DFT results

gas-phase ligand exchange Ti(CH3)2Cp2 + AlH3 → TiH(CH3)2Cp + AlH2Cp / transition-state theory with Eckart tunneling on ωB97M-V//ωB97X-D3(BJ) (remark: not checked against measurements) / log10 of the reaction efficiency k/k_coll at 100 °C in the high-pressure limit: -10.8 / log10 of the reaction efficiency k/k_coll at 200 °C in the high-pressure limit: -9.6 / log10 of the reaction efficiency k/k_coll at 300 °C in the high-pressure limit: -8.7 / log10 of the reaction efficiency k/k_coll at 400 °C in the high-pressure limit: -8.1